Computed values

With r2SCAN meta-GGA, we obtain for MgZn3O4 (C2/m) a volume of 12 Å³ per atom.